Calculated properties

Crystal & Space group & System & Method & Work function [eV] \\
\hline
(111)-oriented cubic Pd$_{2}$Ni$_{6}$N surface & No. 225 & 16.9 Å thick film & r²SCAN & 5.18 \\
(101)-oriented tetragonal PdZnIn$_{4}$ surface & No. 123 & 7.4 Å thick film & HSE & 4.01 \\
Mg$_{4}$PdAu$_{2}$ & - & thin (0001)-oriented layer, thickness ≈ 15 Å, indices referred to the ordered cell & rev-vdW-DF2 & 3.67 \\
Ir2RhAl8 & - & (001) film, about 11 Å thick (on the ordered crystal's own axes), with Ti for the outermost Al & GGA-PBEsol & 4.48 \\
(100)-oriented tetragonal ordered W$_{0.5}$Mo$_{0.5}$ surface & No. 129 & 6.7 Å thick film & HSE & 4.88 \\
(11$\bar{2}$0)-oriented rhombohedral LuLaO$_{2}$ surface & No. 166 & 10.1 Å thick film & GGA-PBEsol & 3.02 \\
(010)-oriented monoclinic Hf$_{2}$NiP surface & No. 11 & 3.6 Å thick film & HSE & 3.64 \\
(100)-oriented monoclinic AuCu$_{2}$NiSn$_{2}$ surface & No. 12 & 19.5 Å thick film & GGA-PBEsol & 4.54 \\